| compound | system | method | remark | result |
|---|---|---|---|---|
| underdense amorphous InGaZnO4 of density 4.75 g/cm³ | In atom (bonded to 4 O; 3.66 Å from the defect) at an O vacancy (charge +2; the missing O was bonded to 1 In, 1 Ga and 2 Zn; nearest metals Zn at 2.0 Å, Ga at 2.1 Å, Zn at 2.1 Å, In at 2.9 Å and Zn at 3.1 Å) | r2SCAN | such values missed their lab check, which had only other elements; a learned potential made the glass | ¹¹⁵In nuclear quadrupole coupling constant (C_Q) -378 MHz; quadrupolar asymmetry parameter η_Q 0.66 |
| amorphous In2O3 | In atom (bonded to 6 O; 2.86 Å from the defect) at interstitial H (charge -1; as a hydroxyl; nearest metals In at 2.6 Å, In at 2.7 Å, In at 2.7 Å, In at 2.8 Å and In at 2.9 Å) | LAK on r2SCAN geometries | such values missed their lab check, which had only other elements; a learned potential made the glass; it may ionize in a larger cell; metals trap two of the electrons, and in HSE06 such forms are almost never as stable as charge +1 | ¹¹⁵In nuclear quadrupole coupling constant (C_Q) 281 MHz |